- Ti5Si3(0001)/Si(111) contact with C dopant atoms on interfacial Si sites, 1.95×10¹⁴ cm⁻²: HSE06 hybrid DFT (remark: another sort of site lies lower; a lone dopant may differ; an idealized interface; the same calculation in r2SCAN failed its lab check) Schottky barrier height for electrons 0.57 eV, Schottky barrier height to p-type material, φ_Bp 0.59 eV
- Mo in contact with β-Ga2O3(001): r2SCAN with HSE06 band edges (remark: this method failed its lab check) electron injection barrier 0.47 eV, hole injection barrier 3.72 eV
- O_i at the C49-TiSi2(010)/Si(001) interface, 1.69×10¹⁴ cm⁻²: r2SCAN meta-GGA (remark: another sort of site lies lower; an idealized interface; this method failed its lab check) Schottky barrier height for electrons 0.56 eV, Schottky barrier height to p-type material, φ_Bp 0.22 eV
- cubic ZrRu(110)/orthorhombic Na2PtO2(001) contact: r2SCAN+rVV10 with HSE06 band edges (remark: this method failed a lab check: a barrier's change between two metals on one substrate) electron injection barrier 0.80 eV, hole injection barrier 2.39 eV